Computed values

B3LYP-D4/C-PCM with no outer waters gives [Hg(C6H5N3)(H2O)5]²⁺ dissolved in water (distorted octahedral, singlet, ligand bound by 1 ring N, protonated at ring N; ligand, in any protonation state: benzotriazole) a highest harmonic vibrational frequency of 3831 cm^-1.
HISS predicts that an interstitial C atom close to the interface between Al2O3 and 4H-SiC(0001) (d = 0.5 Å into a-Al2O3, interface 2 (4H-SiC C face, (000-1)), 1C+3Si bonded at charge +2, 2Al+1C+1Si bonded at charge -4) (remark: one site in one model; shallow levels aren't counted; includes a wider rearrangement of the stack; involves a charge that breaks a bond of the interface's own; the defect moves or rebonds away from this site; its depth differs with its charge) has a lowest-formation-energy charge state with the Fermi level at the valence band edge of 4H-SiC of 2 e and a thermodynamically stable charge state with the Fermi level at the 4H-SiC CBM of -4 e.
PBEsol on r²SCAN geometries gives P on Ti's site in amorphous Ti38B25N37 (mean over sites) (remark: not checked against measurements; a learned potential made the glass) a substitutional defect formation energy (bulk P and bulk Ti reservoirs) of 3.61 eV.
r²SCAN+rVV10//rev-vdW-DF2 gives the reaction Si2H6* → 2 SiH3* on Si-terminated PtSi(011) (axes b < a < c) precovered with 5.1 F per nm² (surface cell area 1.58 nm²) (remark: the same calculation in rev-vdW-DF2 missed its lab check on clean surfaces' barriers; it may split as it lands; only an estimate, as no saddle converged) a transition-state energy relative to the adsorbed reactant of 2.09 eV.